First-principles data

Formula & Symmetry & Functional & Electron DOS mass [mₑ] & Lightest principal electron mass [mₑ] & Largest principal value of the conduction-band effective mass tensor [mₑ] & CB to CB+1 separation ΔE at the CBM k-point [eV] & Hole density-of-states effective mass [mₑ] & Effective hole mass m_h* along the direction of smallest mass [mₑ] \\
\hline
orthorhombic CsInSiO4 & No. 44 & r²SCAN+rVV10 & 0.48 & 0.48 & 0.51 & 2.51 & 4.57 & 2.69 \\